First-principles data

Within HSE12s, B2 MnPd [Pm-3m] is found to have a N(E) within ~0.4 eV of E_F of 0.358 states/eV per atom and a largest local magnetic moment (spin contribution) of 4.654 μB. In experiments on MnPd (CuAuI type, P4/mmm), the ordered moment is 4.4 μB (for Mn, 298 K, neutron diffraction).
Within optB88-vdW, a (110) slab of orthorhombic Hg2SeTe [Pmn2_1] (film thickness 4.0 Å) is found to have an electron affinity χ of 2.9 eV.
A nanosheet of orthorhombic NbWSSe3 [Pmn2_1] (N = 2 layers) was studied in rVV10, where its energy of cleavage equals 0.5 J m-2.
Platinum at the palladium position (site 2 of 4) in tetragonal Pd9Ni2Te [P4/mmm] (1-in-18 replacement) was studied in r2SCAN+rVV10 (remark: doubtful: it includes the strain energy of another functional's geometry), where its energy of substitution equals -0.4 eV.